First-principles data

compound & space group & case & method & remark & result \\
\hline
tetragonal NbRu$_2$Mo$_5$ & I4/mmm & - & PET-OMAD-S (machine-learned potential) & - & C44 80.77 GPa; ν$_H$ 0.367; longitudinal wave velocity of the polycrystalline aggregate 5.814 km s⁻¹; speed of sound (shear waves, polycrystal) 2.665 km s⁻¹; Debye temperature from elastic constants 361.5 K \\
orthorhombic W$_2$IrNi & Pmmm & - & HSE06 hybrid DFT & doubtful: it includes the strain energy of another functional's geometry & formation enthalpy -0.07 eV per atom \\
NaLi2BrI2 & I4/mmm & - & r2SCAN meta-GGA & - & lattice parameter a 4.219 angstrom; lattice parameter c 18.28 angstrom; density 3.783 g cm⁻³; mean nearest-neighbour (NN) spacing 2.912 angstrom; average bond length from Na to its 6 closest atoms 3.015 angstrom; average bond length from Li to its 6 closest atoms 3.005 angstrom \\
tetragonal CeNI & P4/nmm & - & HSE06+D3(BJ) & - & CBM effective mass 2.42 m_e \\
cubic WNb & Fd$\bar{3}$m & - & RPA@r2SCAN & - & formation enthalpy -0.06 eV per atom \\
rock-salt indium monophosphide & Fm$\bar{3}$m & +1% biaxial strain in the (110) plane & vdW-DF-C09 & - & minimum optical phonon frequency ω$_{min}$ at the Γ point (imaginary modes negative) 150.8 1/cm \\
orthorhombic HfPbGe$_2$O$_8$ & Pmmm & - & PET-MAD-S 1.6 (machine-learned potential) & - & minimum optical phonon frequency ω$_{min}$ at the Γ point (imaginary modes negative) 75.63 1/cm; direction-averaged lattice contribution to the thermal conductivity at 300 K 13.94 W/(m K); isotopically pure lattice thermal conductivity κ$_{pure}$ at 300 K, averaged over x, y and z 14.06 W/(m K) \\
tetragonal Pd$_5$Pt & P4/mmm & on the lattice of Pd5Ni & r2SCAN+SOC & - & average DOS within approximately ±0.2 eV of the Fermi level 1.792 states/eV per atom \\
hexagonal BaBr2 & P-62m & +1.5% uniaxial strain along [1-100] & DFT (PBEsol) & - & ΔE vs. the undeformed cell 0.712 meV/atom; uniaxial normal stress (compression negative) 0.466 GPa \\
cubic Li$_3$NbS$_4$ & P$\bar{4}$3m & - & DFT-LDA & doubtful: it includes the strain energy of another functional's geometry & formation enthalpy -1.17 eV per atom \\
tetragonal LaCu$_2$BiO$_2$Se$_2$ & P4mm & - & DFT-LDA & - & compression modulus 90 GPa \\
rhombohedral Sc$_2$PC & R$\bar{3}$m & - & HSE06 hybrid DFT & - & Debye temperature from elastic constants 570.8 K \\
tetragonal BaYIn$_2$ & P4/mmm & - & OFR2 & doubtful: it includes the strain energy of another functional's geometry & formation enthalpy -0.54 eV per atom \\
orthorhombic InB$_4$N$_5$ & Imm2 & at 3 GPa & r2SCAN meta-GGA & - & lattice parameter a 2.698 angstrom; b-axis length 14.01 angstrom; lattice parameter c 3.862 angstrom; density 5.191 g cm⁻³; mean nearest-neighbour (NN) spacing 1.621 angstrom; minimum first-shell coordination distance d$_{min}$ of In 2.047 angstrom \\
ZrS2 & R-3m & -1% biaxial strain in the (0001) plane & HSE06+D3(BJ) & - & minimum optical phonon frequency ω$_{min}$ at the Γ point (imaginary modes negative) 26.41 1/cm \\
rhombohedral LaNiSi$_2$ & R$\bar{3}$m & - & HSE06 hybrid DFT & - & computed E$_g$ 0.00 eV \\
Pd6HfSn & Fm-3m & - & HSE12s & - & average DOS within approximately ±0.4 eV of the Fermi level 0.165 states/eV per atom \\
orthorhombic BaAu$_2$Si & Pmmn & - & SevenNet-l3i5 (machine-learned potential) & - & minimum optical phonon frequency ω$_{min}$ at the Γ point (imaginary modes negative) 33.94 1/cm \\
triclinic ordered Al$_{0.75}$Ga$_{0.25}$O & P1 & - & r2SCAN meta-GGA & without LO-TO splitting & highest optical phonon frequency at Γ 754 1/cm \\
monoclinic Sn$_3$Ge$_3$S$_2$Te$_4$ & Cm & - & HSE06 hybrid DFT & - & computed E$_g$ 0.47 eV \\
trigonal Ti$_3$SeO$_5$ & P31m & - & SevenNet-0+D3(BJ) (machine-learned potential) & - & minimum optical phonon frequency ω$_{min}$ at the Γ point (imaginary modes negative) 73.61 1/cm \\
BaPb5Sr2Ta4O18 & P-6 & - & SevenNet-0 (machine-learned potential) & - & compression modulus 81 GPa \\
monoclinic TiRhCu & C2/c & - & DFT (PBEsol) & without LO-TO splitting & highest optical phonon frequency at Γ 288 1/cm \\
Sr₂TiAlO₆ & Fm3̄m, no. 225 & cell parameters taken from Sr₂ZrAlO₆ & rMS-RPBEl & - & average DOS within approximately ±0.2 eV of the Fermi level 0.471 states/eV per atom \\